Computed values

| Formula | Case | Method | Remark | Result |
|---|---|---|---|---|
| hydroxylated (-111) surface of monoclinic HfO2 with 2.3 terminal and 2.3 bridging OH groups per nm² | surface Hf atom (bonded to 6 O, and to O of the adsorbate; 1.6 Å below the adsorbate-free surface's top heavy atom) beside the adsorbed product of the step O-Hf(NEtMe)3* + H2O → O-Hf(NEtMe)2(OH)* + HNEtMe (earlier: Hf(NEtMe)4 binds at O-H and loses NEtMe as HNEtMe), coverage 0.76 per nm² | r2SCAN ΔSCF on r2SCAN+rVV10 geometries | its lab check passed, but had no case like this; its calibration, in a metal, may not carry over; the product may have lower forms; less sure for a transition metal in a compound | Hf 4f7/2 binding energy (referenced to the vacuum level of the adsorbate-free surface, calibrated to one measured line) 21.48 eV |
| N occupying the oxygen site in a-InGaZnO4 | at an O site originally bonded to Ga at 1.82 Å, In at 2.10 Å, In at 2.11 Å, Fermi level at the conduction band minimum, against ½N2 and ½O2 | r2SCAN | a learned potential made the glass; not checked against measurements, and a related check on crystals missed; one site in one model; in a larger cell the conduction band may take its electrons | defect formation energy E^f[X^q] for q = -1 4.62 eV |
| the reaction Cu(hfac)* → Cu* + hfac* on Al-terminated θ-CuAl2(001) | hfac: hexafluoroacetylacetonate | rev-vdW-DF2 | this method puts whole depositions too far uphill; the surface itself rearranges | reaction energy for separately adsorbed reactants and products -0.27 eV |
| Mg-substituted ZnO (layered hexagonal, no buckling allowed, 50 cation% Mg in total, packed plane by plane into adjoining basal planes) | stress-free, Zn24Mg24O48 cell | r2SCAN+rVV10 | - | volume per cation site 22.10 Å3; lattice constant ratio (c/a) 1.237 |